DFT results

| compound | case | theory | result |
|---|---|---|---|
| gaseous NiBr2 | name: nickel dibromide | ωB97M-V//ωB97X-D3(BJ) | Ni 3d share of the extra electron's orbital in the relaxed anion 88 %; Br 4p share of the extra electron's orbital in the relaxed anion 12 %; root-mean-square radius of the extra electron's orbital in the relaxed anion 1.2 Å |
| gaseous NiH(acac) | name: (acetylacetonato)hydridonickel | ωB97M-V//ωB97X-D3(BJ) | Ni 3d share of the extra electron's orbital in the relaxed anion 85 %; Ni 4s share of the extra electron's orbital in the relaxed anion 13 %; root-mean-square radius of the extra electron's orbital in the relaxed anion 1.0 Å |
| gaseous NiI2 | name: nickel diiodide | ωB97M-V//ωB97X-D3(BJ) | Ni 3d share of the extra electron's orbital in the relaxed anion 86 %; I 5p share of the extra electron's orbital in the relaxed anion 13 %; root-mean-square radius of the extra electron's orbital in the relaxed anion 1.3 Å |
| gaseous Ni(OAc)2 | name: bis(acetato)nickel | ωB97M-V//ωB97X-D3(BJ) | Ni 3d share of the extra electron's orbital in the relaxed anion 86 %; Ni 4s share of the extra electron's orbital in the relaxed anion 12 %; root-mean-square radius of the extra electron's orbital in the relaxed anion 1.0 Å |
| gaseous Ni(EtCp)(OH) | name: (ethylcyclopentadienyl)(hydroxo)nickel | ωB97M-V//ωB97X-D3(BJ) | Ni 3d share of the extra electron's orbital in the relaxed anion 73 %; Ni 4s share of the extra electron's orbital in the relaxed anion 13 %; C 2p share of the extra electron's orbital in the relaxed anion 10 %; root-mean-square radius of the extra electron's orbital in the relaxed anion 1.4 Å |
| gaseous NiCl2 | name: nickel dichloride | ωB97M-V//ωB97X-D3(BJ) | Ni 3d share of the extra electron's orbital in the relaxed anion 88 %; Cl 3p share of the extra electron's orbital in the relaxed anion 11 %; root-mean-square radius of the extra electron's orbital in the relaxed anion 1.1 Å |
| gaseous NiCl(NH2) | name: amidochloronickel | ωB97M-V//ωB97X-D3(BJ) | Ni 3d share of the extra electron's orbital in the relaxed anion 81 %; Ni 4s share of the extra electron's orbital in the relaxed anion 16 %; root-mean-square radius of the extra electron's orbital in the relaxed anion 1.0 Å |
| gaseous Ni(OH)(acac) | name: (acetylacetonato)(hydroxo)nickel | ωB97M-V//ωB97X-D3(BJ) | Ni 3d share of the extra electron's orbital in the relaxed anion 78 %; Ni 4s share of the extra electron's orbital in the relaxed anion 18 %; root-mean-square radius of the extra electron's orbital in the relaxed anion 1.1 Å |